chalcopyrite-type ZGP, donors: 5, acceptors: 5, bias: 0.7 by Kwant, on bands from HSE06 with spin-orbit coupling (remark: for an indirect gap, without phonons) -> J_tunnel at 0.7 V reverse bias -0.4 log₁₀ of A/cm²